Calculated properties

DFT-LDA predicts that a 2D sheet of MnBi₂Te₄ (manganese bismuth telluride) (two layers, parallel, Te over a deeper Te) has an ionization energy of 4.8 eV. r2SCAN+D4 predicts that a sheet of InTe has an ionization energy of 5.7 eV. HSE06 hybrid DFT gives a 2D sheet of Sb₂Se₂Te (two layers, turned 180°, Se over Te) (remark: doubtful) an ionization energy of 4.6 eV. r2SCAN meta-GGA predicts that a 2D sheet of MnS₂ (manganese disulfide) (two layers, turned 180°, S over S) has an ionization energy of 5.8 eV.